When Se3Y4 (space group R-3m) is calculated with r2SCAN+rVV10, the states at the Fermi level is 0.43 per eV per atom.
We ran r2SCAN+U+rVV10 on Cl6K2V (space group Immm) and found that its field gradient Vzz (K) is -0.28 ×10²¹ V/m², its field gradient's asymmetry (K) is 0.55, its quadrupole coupling size (K) is 0.408 MHz, its highest NQR line (K) is 0.214 MHz, its field gradient Vzz (V) is 9.64 ×10²¹ V/m² and its field gradient's asymmetry (V) is 0.12.
We ran r2SCAN meta-GGA on Ca2FN (space group R-3m) and found that its shear modulus is 48.5 GPa, its Young's modulus is 120 GPa, its Poisson ratio is 0.23, its density is 3.07 g/cm³, its hydrostatic bulk modulus is 73.5 GPa and its universal anisotropy index is 0.45.
When Y3Cu4Ge2 (space group P-62m) is calculated with r2SCAN meta-GGA, the nearest neighbours (Cu–Cu) is 2.58 Å, the nearest neighbours (Cu–Ge) is 2.69 Å and the nearest neighbours (Y–Cu) is 2.77 Å.
We ran r2SCAN meta-GGA on YIr2Al3 (space group P6/mmm) and found that its resistivity times mean free path along worst axis is 24.6 ×10⁻¹⁶ Ω m² and its spin polarisation of current is -7 %.
We ran HSE06 hybrid DFT on Br6PbPdRb2 (space group Fm-3m) and found that its calculated band gap is 1.00 eV.
We ran r2SCAN+U on Ba5MoO15Ti4 (space group Cmmm) and found that its energy of formation is -3.25 eV per atom.
We ran r2SCAN+rVV10 on antimony-121 Mössbauer spectra of Br6Cu2Sb (space group C2/m) and found that its isomer shift against InSb (Sb) is -9.42 mm/s, its quadrupole coupling (Sb) is 2.99 mm/s, its field gradient Vzz (Sb) is -6.81 ×10²¹ V/m² and its field gradient's asymmetry (Sb) is 0.31.
We ran r2SCAN+rVV10 on C9H8MnO6 (space group P21) and found that its shear modulus is 10.7 GPa, its Young's modulus is 27.3 GPa, its Poisson ratio is 0.27, its density is 1.96 g/cm³, its hydrostatic bulk modulus is 18.7 GPa and its universal anisotropy index is 1.2.
We ran r2SCAN+rVV10 on C14H12F2MgO6 (space group P21/c) and found that its elastic constant (C44) is 10.7 GPa, its elastic constant (C55) is 9.8 GPa, its elastic constant (C66) is 8.6 GPa, its elastic constant (C15) is 11.9 GPa, its elastic constant (C25) is 1.1 GPa and its elastic constant (C35) is 3.5 GPa.
We ran r2SCAN+U on manganostibite (AsMn7O12Sb) and found that its net spin moment (with spin-orbit coupling) is 5.00 μB per formula unit.
When Ca2InPd (space group R3m) is calculated with r2SCAN+rVV10, the absorption of a small sphere in water (400 to 700 nm) is 30 μm²/μm³ and the absorption of a small sphere in water (700 to 1350 nm) is 7.9 μm²/μm³.
We ran r2SCAN meta-GGA on Cs2CuO4Pd (space group Amm2) and found that its distance to the next valence band of its spin is 0.00 eV.
We ran r2SCAN+rVV10 on C10H10AuCl5N2 (space group Ibam) and found that its mean Bader basin volume (N) is 13.9 Å³, its mean Bader basin volume (H) is 4.8 Å³, its mean Bader basin volume (Au) is 20.7 Å³, its mean Bader basin volume (C) is 10.4 Å³ and its mean Bader basin volume (Cl) is 31.2 Å³.
When Ag6AlY2 (space group P-3m1) is calculated with r2SCAN meta-GGA, the electrons per atom (filled shells, Y 4d) is 2.0, the band centre from the Fermi level (filled shells, Y 4d) is -2.25 eV, the electrons per atom (filled shells, Ag 4d) is 9.8, the band centre from the Fermi level (filled shells, Ag 4d) is -5.19 eV, the electrons per atom (filled shells, Al 3p) is 2.8 and the band centre from the Fermi level (filled shells, Al 3p) is -2.83 eV.
When Al2MgN4Si (space group I-42m) is calculated with r2SCAN meta-GGA, the bulk modulus is 202 GPa.